[r²SCAN+rVV10] freestanding ZrO2 membrane with (001) faces and 6 cation layers, derived from the antipolar orthorhombic Pbca polymorph, Miller indices referred to a 10.1 × 5.3 × 5.1 Å cell, under +1.5% biaxial strain, clean surfaces (remark: not checked against measurements): polar displacement of the cations relative to the anions in the film's middle (in-plane magnitude) = 0.041 Å, polar displacement of the cations relative to the anions in the film's middle (out-of-plane magnitude) = 0.000 Å